Computed values

Calculations on Ge substituting for Al (Ge_Al) (site 2 of 3) in Al2O3 [R-3] (6.25% Ge-doped) with HSE06@PBE yield a calculated maximum gap around the Fermi energy of 3.853 eV, a calculated HOMO-LUMO energy gap ΔEHL of 1.222 eV, a total magnetic moment per cell of 0.997 μB and a highest spin moment of any atom of 0.285 μB. Measurements on undoped Al2O3 (hR10, R-3c) find a band gap of 8.7 eV (ceramic, >99% purity). With MS2, we obtain for a (0001) film of Zn (about 7 Å thick, with Hg for the outermost Zn) a vacuum work function of 3.72 eV. Calculations on the (11-20) facet of MnCoSn [P6_3/mmc] (slab thickness = 6.4 Å) with PBEsol yield a net spin moment of 1.33 μB/atom. Calculations on the (001) surface of AlSc2N3 [I4/mmm] (13.1 Å film) with PBEsol (remark: doubtful: it includes the strain energy of another functional's geometry) yield a surface formation energy of 1.18 J m⁻². Calculations on the (001) facet of rutile NiF2 [P4_2/mnm] (slab thickness = 4.6 Å) with PBEsol (remark: doubtful) yield an average nearest-neighbor distance ⟨dNN⟩ of 1.832 Å, a vertical distance between the film's topmost and bottommost nuclei of 2.849 Å and a shortest interatomic distance d_min of 1.829 Å. With PBE, we obtain for a (10-10) thin film of YAuSn (approx. thickness 8 Å, Ga instead of the outermost Sn) a DOS within ~0.2 eV of EF of 0.569 states/eV per atom. Calculations on Sc2ZnS4 [Fd-3m] with PBEsol yield a G_Hill of 33.64 GPa, a Young's modulus (Voigt–Reuss–Hill average) of 88.88 GPa, an elastic stiffness constant C11 of 116.4 GPa, an elastic stiffness constant C12 of 65.96 GPa and an elastic stiffness constant C44 of 40.81 GPa. Calculations on HfSiTe [P4/nmm] with r2SCAN+rVV10 yield a DOS within ~0.4 eV of EF of 0.208 states/eV per atom.